| Compound | Method | Remark | 0 K thermochemical threshold energy [eV] |
|---|---|---|---|
| H⁺ fragment ion production via e⁻ + IrH(CO)₂ → Ir(CO)₂ + H⁺ + 2e⁻ in the gas phase | CCSD(T)//ωB97X-D3(BJ) | not checked against measurements; includes a large, rough spin-orbit shift | 16.44 |